Computed values

Task: estimate the r2SCAN and r2SCAN+rVV10 result for C10H8O6Zn in C2/c.
Answer: maximum polar-mode LO frequency ω_LO 3208 cm⁻¹

Task: estimate the PBEsol+U result for the yttrium manganese oxide Y2Mn2O7 in No. 227.
Answer: maximum polar-mode LO frequency ω_LO 665 cm⁻¹

Task: estimate the r2SCAN and PBEsol+U result for the manganese scandium aluminum sulfide MnScAlS4 in No. 74.
Answer: maximum polar-mode LO frequency ω_LO 460 cm⁻¹

Q: What does r2SCAN and r2SCAN+rVV10 give for PtP2O6F2 in No. 147?
A: The maximum polar-mode LO frequency ω_LO is 1187 cm⁻¹.

Q: What does r2SCAN and HSE06 give for the strontium iridium oxide Sr3IrO6 in No. 14?
A: The maximum polar-mode LO frequency ω_LO is 708 cm⁻¹.

Q: What does r2SCAN and HSE06 give for europium calcium oxyborate in No. 8?
A: The maximum polar-mode LO frequency ω_LO is 1359 cm⁻¹.

Task: estimate the r2SCAN+U and HSE06 result for BaCo2(PO4)2 in P-3.
Answer: maximum polar-mode LO frequency ω_LO 1273 cm⁻¹

Task: estimate the r2SCAN and r2SCAN+rVV10 result for Sb2TeS2 in R3m.
Answer: maximum polar-mode LO frequency ω_LO 254 cm⁻¹